Simulation summary

Task: estimate the r2SCAN with HSE06 band edges result for a Va$_{Ge}$ center in Sn$_{7}$GeO$_{16}$ [Immm] (in the growth regime where the defect forms most readily).
Answer: formation energy with Fermi level in mid gap 8.67 eV